First-principles data

amorphous InGaZnO4 with a low mass density of 4.75 g cm⁻³, O atom (bonded to 2 In and 2 Zn; 3.48 Å from the defect) at an O vacancy (charge +2; the missing O was bonded to 3 In and 1 Ga; nearest metals In at 2.0 Å, Ga at 2.2 Å, In at 2.4 Å, In at 2.8 Å and Zn at 3.5 Å) by HSE06 on r2SCAN geometries (remark: such values missed their lab check; a learned potential made the glass) => electric quadrupole coupling constant C_Q of the O-17 nucleus 3.29 MHz